First-principles data

We ran r2SCAN on Fe3Al (space group I4/mmm) and found that its λ$_{dip}$ (reflectance) is 450 nm and its reflectance R(λ$_{dip}$) is 51 %.